{"compound": "Ti4V2In5", "space_group": "P2/m", "method": "r2SCAN meta-GGA", "largest spin moment within a sphere [μB]": 0.44}